- rutile GeO2 [P42/mnm], N on O's site next to a vacancy of O, charge 0, spin 1/2, about C2v symmetry, nucleus: Ge with 5 O at 1.83 to 1.87 Å, with the most spin: r2SCAN on HSE06 geometries (remark: this charge is never the stable one; the sign means little, as η is near 1) quadrupole coupling eQVzz/h of ⁷³Ge 16.1 MHz
- wurtzite AlN, Ge(Al)–Be(Al) complex, charge -1, spin 1/2, about Cs symmetry, nucleus: Ge with 4 N at 1.95 to 2.00 Å, part of the defect and with the most spin: HSE (remark: this charge is never the stable one; the sign means little, as η is near 1) quadrupole coupling eQVzz/h of ⁷³Ge -18.7 MHz, field-gradient asymmetry η 0.93